Simulation summary

crystal & case & theory & remark & result \\
\hline
MoCl2* dissociation to MoCl* + Cl* on C/Mo(110) with 5.3 C atoms/nm² & supercell area of 1.12 nm² & optB88-vdW//rev-vdW-DF2 & this method puts whole depositions too far uphill; the surface itself rearranges; the layer rearranges into a higher form than its reference, and a lower one may exist; the layer has a lower arrangement that the search missed & reaction energy (each species adsorbed separately) -0.91 eV \\
gas-phase reaction (CH3)3CNH2 → CH3C(CH2)CH3 + NH3 & - & ωB97M-V//PBE0-D3(BJ) & not checked against measurements & reaction enthalpy at 298 K 60.8 kJ/mol \\
bare Pt(111) & one impact of a neutral 6.8 eV Xe atom, incident at 30° from the normal, on a line that passes 0.53 Å from Pt at the top and 0.58 Å from Pt 2.3 Å below the top, slab at 0 K & r²SCAN molecular dynamics & not checked against measurements; one trajectory, not a mean & number of the slab's bonds left broken 0.00 \\
a-HfO2 (6.7 OH/nm²) & reaction O-H* + Ru(EtCp)2 → O-Ru(EtCp)* + EtCpH (Ru(EtCp)2 = bis(ethylcyclopentadienyl)ruthenium) at a full inhibitor layer of 3-hexyne (bound by hexyne + H* → C6H11*; 2.5 per nm²), less one molecule per cell,, surface cell area 1.19 nm² & r²SCAN+rVV10 & not checked against measurements; crowded by its periodic images; from a constrained structure, not a true saddle; one patch of a glass that a learned potential made & activation barrier (from the adsorbed state) 2.36 eV \\